Calculated properties

LDA run on manganese ditelluride in R-3m, -1.6% (0001) biaxial strain finished: calculated energy gap = 0.00 eV
PBEsol run on Mg₂Pb₅S₅Se₂ in Cm finished: calculated energy gap = 0.45 eV
r2SCAN+rVV10 run on TiRuAl in Amm2 finished: calculated energy gap = 0.00 eV
r²SCAN run on Ca₂Pt₂GaSn₃ in Cm finished: calculated energy gap = 0.00 eV
HSE06 run on CdPtPd₂ in P4/mmm finished: calculated energy gap = 0.00 eV
rev-vdW-DF2 run on Nb2Ta2SSe7 in P3m1 finished: calculated energy gap = 0.00 eV
HSE06 run on Al₂Mo₅ in C2/m finished: calculated energy gap = 0.00 eV
OFR2 run on VMoSe₃Te in Cm finished: calculated energy gap = 0.00 eV
LDA run on cobaltic oxide in Ia-3, cell parameters taken from Mn₂O₃ finished: calculated energy gap = 0.00 eV [lab value: unstrained Co2O3 (phase not stated): band gap = 1.8 eV (approximate value)]
GW (G0W0@HSE06) run on SrMnWO₆ in P312 finished: calculated energy gap = 4.35 eV
HSE06 run on La₂ScFeO₆ in P-6m2 finished: calculated energy gap = 2.18 eV
HSE06 run on PbMgSe2 in Pmmn, +1.5% shear strain between [010] and [100] finished: calculated energy gap = 1.55 eV